DFT results

amorphous HfO2 with 6.7 OH per nm², reaction C3H4F3S* → C3H3F3 + S* + H* at a full inhibitor layer of CF3C2H4SH (bound by CF3C2H4SH + OH* → C3H4SF3* + H2O; 3.3 per nm²), 1.19 nm² cell by transition-state theory on rev-vdW-DF2//r2SCAN+rVV10 (remark: r2SCAN+rVV10 missed its lab check on layers' densities and losses; one patch of a glass that a learned potential made; with estimated vibrations) → log10(kf/s⁻¹) at 250 °C -4.3
amorphous SiO₂ with 4.1 OH/nm², (tert-butylimido)tris(dimethylamido)tantalum adsorbed on a full inhibitor layer of (dimethylamino)trimethylsilane (bound by SiMe3(NMe2) + H* → SiC3H9* + C2H7N; 2.8 per nm²), less one molecule per cell,, at a gas pressure of 10 Pa, in a 1.45 nm² simulation cell by transition-state theory on HSE06-D3(BJ)//r2SCAN+rVV10 (remark: not checked against measurements; one patch of a glass that a learned potential made; the slab has a lower form; with estimated vibrations) → log10 of the fractional coverage of physisorbed or chemisorbed intact molecules in equilibrium with the gas at 250 °C, not counting reactions -8.3